{"formula": "Mn3Al2B2", "sg": "Cmmm", "case": "(010) surface, slab: large", "xc": "r2SCAN", "E_ads(S) from r2SCAN [eV]": -2.68}